| compound | symmetry | system | functional | remark | lowest zone-center optical phonon frequency (negative if imaginary) [1/cm] |
|---|---|---|---|---|---|
| C12H16CdN2Te8 | C2/m | - | rVV10 | - | -28.87 |
| In6NP4As | P3m1 | - | MACE-MPA-0 (machine-learned potential) | - | 30.71 |
| C5H5BrClN | Pca21 | at 0.5 GPa | rVV10 | - | 18.51 |
| TaV2Cr4Mo | Pmmm | - | MACE-MPA-0 (machine-learned potential) | - | 120.3 |
| Rh5CuAl6 | Cmmm | - | GGA-PBEsol | - | 88.58 |
| Rb2Pb2AsP | R3m | - | SevenNet-l3i5 (machine-learned potential) | - | 14.54 |
| CdCrRh2 | P4/mmm | - | HSE | - | 104.1 |
| GaBr2I | C2/m | - | PET-OMat-S+D3(BJ) (machine-learned potential) | - | 21.72 |
| KAcFeH6 | P3m1 | - | GGA-PBEsol | - | 125.1 |
| C8H28F10N4O2Ti2 | P21/c | at 2.5 GPa | GGA-PBEsol | not the ground state | 44.54 |
| Ti2FePtCo2Al2 | P-4m2 | - | GGA-PBEsol | - | 132.9 |
| Pt4Fe4Ga | I4/mmm | - | GGA-PBEsol | - | 95.20 |
| EuPt | P63/mmc | - | PET-OMat-S (machine-learned potential) | - | 82.37 |
| MgAu2CoC | P4/mmm | - | HSE | doubtful: the run may have ended in a false, metastable or unconverged electronic or spin state | -50.50 |
| HoFe3Cu2 | P6/mmm | - | MACE-MPA-0 (machine-learned potential) | - | 75.71 |
| NbW2Pt2Al4 | C222 | - | HSE | - | -75.44 |